* Ti6MnCo [Pmmm]: DFT-PBEsol density of states N(E) averaged over approximately E_F ± 0.4 eV 1.242 states/eV per atom, total energy with respect to the I4/mmm-ordered phase -5.756 meV atom⁻¹
* Co3PdPt2 [Amm2], AFM, alternating (110) planes: DFT-r2SCAN density of states N(E) averaged over approximately E_F ± 0.4 eV 1.016 states/eV per atom, largest local magnetic moment (spin contribution) 2.153 Bohr magnetons
* ordered W0.75Mo0.25Ge0.5Si1.5 [Pm], under uniaxial strain of +2% in the [010] direction: DFT-r2SCAN density of states N(E) averaged over approximately E_F ± 0.4 eV 0.125 states/eV per atom, strain energy E_s 7.031 meV atom⁻¹, uniaxial stress (+ tensile, − compressive) 8.193 GPa
* Ru2TaVO8 [Imm2]: DFT-PBEsol density of states N(E) averaged over approximately E_F ± 0.4 eV 0.418 states/eV per atom
* FePtPd3Ir3 [Pmm2], spins parallel: DFT-PBEsol density of states N(E) averaged over approximately E_F ± 0.4 eV 1.172 states/eV per atom, spin polarization ratio near the Fermi energy 1.35 %, largest local magnetic moment (spin contribution) 2.854 Bohr magnetons
* TiMo2S8 [C2/m]: DFT-HSE06 density of states N(E) averaged over approximately E_F ± 0.4 eV 0.315 states/eV per atom
* Hf3Nb2Se9Te [P3m1]: r2SCAN+rVV10 density of states N(E) averaged over approximately E_F ± 0.4 eV 0.317 states/eV per atom
* MgCd2Sc6Al3 [C2/m], fixed MgCd2Sc6In3 cell: DFT-HSE06 density of states N(E) averaged over approximately E_F ± 0.4 eV 0.539 states/eV per atom
* ordered Hf2IrAs0.75P0.25 [Cm]: DFT (LDA) density of states N(E) averaged over approximately E_F ± 0.4 eV 0.599 states/eV per atom
* Hf4NiPd7Al4 [P-43m]: r2SCAN+rVV10 density of states N(E) averaged over approximately E_F ± 0.4 eV 0.532 states/eV per atom
* BaPtBiO6 [P-31c]: DFT-r2SCAN (remark: doubtful: the average over energy may be far from the value at the Fermi level itself, and can even change the other way) density of states N(E) averaged over approximately E_F ± 0.4 eV 0.638 states/eV per atom
* TaCr2Mo8 [C2/m]: DFT (LDA) density of states N(E) averaged over approximately E_F ± 0.4 eV 0.684 states/eV per atom
* NiPdPt6Ge4 [Pm]: DFT-HSE06 density of states N(E) averaged over approximately E_F ± 0.4 eV 0.204 states/eV per atom
* ZrTaGeSn [P3m1]: DFT-r2SCAN density of states N(E) averaged over approximately E_F ± 0.4 eV 0.509 states/eV per atom
* Sc6Zn6In2Sn [C2/m]: DFT-r2SCAN density of states N(E) averaged over approximately E_F ± 0.4 eV 0.737 states/eV per atom
* Nb8Co4SnSb3 [Cm], -2.4% biaxial strain in the (100) plane: r2SCAN+SOC density of states N(E) averaged over approximately E_F ± 0.4 eV 0.827 states/eV per atom